Compound  Space group  System  Method  Remark  Result
orthorhombic WO3 (tungstia)  Cmcm  -  DFT (r2SCAN)  -  mean Bader basin volume (W) 9.0 Å³; mean Bader basin volume (O) 15.0 Å³
monoclinic KBCl4 (potassium tetrachloroborate)  P21/m  -  r2SCAN+rVV10  -  computed band gap 6.48 eV
tetragonal GaMg7  I4/mmm  -  DFT (r2SCAN)  -  interband ε2 (3 eV) 3.8; interband ε2 (5 eV) 0.77
orthorhombic Cu3PtPd4  Pmma  -  DFT (r2SCAN)  -  reflectance (450 nm) 61 %; reflectance (550 nm) 65 %; reflectance (633 nm) 67 %; reflectance (650 nm) 68 %
hexagonal Sn2In3PtBa3  P-62m  119Sn Mössbauer spectrum  DFT (r2SCAN)  -  isomer shift against CaSnO3 or SnO2 (Sn) 2.18 mm/s; quadrupole splitting (Sn) 2.61 mm/s; field gradient Vzz (Sn) -31.5 ×10²¹ V/m²; field gradient's asymmetry (Sn) 0.00
hexagonal CrZr2B6  P6/mmm  -  DFT (r2SCAN)  -  energy of formation -0.75 eV per atom
monoclinic CrTl4Br7  C2/m  -  r2SCAN+U+rVV10  -  states at the Fermi level 0.16 per eV per atom
CsTbCdCl6  P312  -  r2SCAN+rVV10  4f levels left out  energy above hull 49 meV/atom; density 3.31 g/cm³